DFT results

Compound; Symmetry; System; Method; Remark; Result
rutile TiO2; P42/mnm; Cu on Ti's site, net spin 5 μB at charge +2 and 4 μB at charge +1, in a metastable form at charge +1; HSE06; "the same atoms are lower as another defect; depends on the cell's size; the host also self-traps holes; such energies were too low in their lab check"; vertical photoionisation energy for hole release from charge state +2 1.53 eV
α-Al2O3; R-3c; Ge on Al's site, net spin 1 μB at charge -2 and 0 μB at charge -3; r2SCAN; "one charge is never the lowest (negative U); such energies were too low in their lab check"; "Franck-Condon photoionization energy for electron release from charge -3 1.70 eV; vertical luminescence energy for valence-band hole capture, initial defect charge -3 5.45 eV"
monoclinic ZrO2; P21/c; La substituting for Zr (La_Zr), spin magnetic moments of 2 and 1 μB in charge states +1 and 0, respectively; HISS; "the same atoms are lower as another defect; the host also self-traps holes; such values missed their lab check"; vertical photoionisation energy for hole release from charge state +1 2.22 eV
A-type La2O3; -; C substituting for La (C_La), M_tot = 3 μ_B at q = +4, M_tot = 2 μ_B at q = +3, metastable state at q = +3; r2SCAN; "it has rearranged away from the named sites; the same atoms are lower as another defect; the spin is unsure; one charge would lose its carrier to a band; the host also self-traps holes; such energies were too low in their lab check"; vertical photoionisation energy for hole release from charge state +4 0.37 eV
baddeleyite-type HfO2; -; Ni interstitial (Ni_i), spin magnetic moments of 1 and 0 μB in charge states +1 and 0, respectively; DD-r²SCAN; "a lower electronic state was found; such values missed their lab check"; Franck-Condon photoionization energy for electron release from charge 0 3.13 eV
ZrHfO4; Pc; vacancy-Sc pair (V_O–Sc_Hf), at an O site coordinated by 2 Hf and 1 Zr (mean distance 2.11 Å), magnetic moment 1 μB in charge state -2 and 0 μB in charge state -3, metastable configuration in charge state -2; r2SCAN; "the pair isn't bound at some charges; such energies were too low in their lab check"; Franck-Condon photoionization energy for electron release from charge -3 0.99 eV
bixbyite In2O3; Ia-3; Se substituting for O (Se_O), spin magnetic moments of 0 and 1 μB in charge states +2 and +1, respectively; HISS; "one charge is never the lowest (negative U); such values missed their lab check"; Franck-Condon photoionization energy for electron release from charge +1 3.10 eV
β-Ga2O3; -; Ti substituting for Ga (Ti_Ga), Ga site surrounded by 6 O atoms averaging 2.00 Å away, m_tot(q = +1) = 0 μB, m_tot(q = 0) = 1 μB; r2SCAN; such energies were too low in their lab check; Franck-Condon photoionization energy for electron release from charge 0 0.99 eV
4H-SiC; -; Ti-Ge pair (Ti_Si–Ge_Si), first defect on the hexagonal (h) and second on the cubic (k) Si site, net magnetic moment 0 μB when the charge is 0 and 1 μB when it is -1; r2SCAN; "the pair isn't bound at some charges; one charge would lose its carrier to a band; such energies were too low in their lab check"; "Franck-Condon photoionization energy for electron release from charge -1 0.21 eV; vertical luminescence energy for valence-band hole capture, initial defect charge -1 2.40 eV"
diamond cubic Si; Fd-3m; C on Si's site next to interstitial Cl, net spin 1 μB at charge 0 and 0 μB at charge -1, in a metastable form at charge -1; DD-r²SCAN; "one charge would lose its carrier to a band; such values missed their lab check"; "Franck-Condon photoionization energy for electron release from charge -1 0.09 eV; vertical luminescence energy for valence-band hole capture, initial defect charge -1 1.06 eV"
cubic CaF2; -; La substituting for Ca (La_Ca), M_tot = 1 μ_B at q = 0, M_tot = 0 μ_B at q = -1, metastable state at q = -1; HSE06; such energies were too low in their lab check; "Franck-Condon photoionization energy for electron release from charge -1 1.38 eV; vertical luminescence energy for valence-band hole capture, initial defect charge -1 8.06 eV"
quartz (SiO2); P3221; H-C pair (H_i–C_Si), M_tot = 1 μ_B at q = 0, M_tot = 0 μ_B at q = -1, metastable state at q = 0; r2SCAN; "one charge is never the lowest (negative U); such energies were too low in their lab check"; "Franck-Condon photoionization energy for electron release from charge -1 4.98 eV; vertical luminescence energy for valence-band hole capture, initial defect charge -1 1.63 eV; vertical photoionisation energy for hole release from charge state 0 6.60 eV"